First-principles data

MoO2(acac)2 adsorbed on Mo(110) precovered with 9.1 O per nm², 1.75 nm² cell, acac: acetylacetonate
functional: rev-vdW-DF2
shortest bond from adsorbate Mo to surface Mo: 2.58 Å
shortest bond from adsorbate C to surface Mo: 2.28 Å
shortest bond from adsorbate O to surface Mo: 2.03 Å
longest C-C bond length within the adsorbate: 1.52 Å
longest Mo-O bond length within the adsorbate: 2.12 Å
longest C-O bond length within the adsorbate: 1.42 Å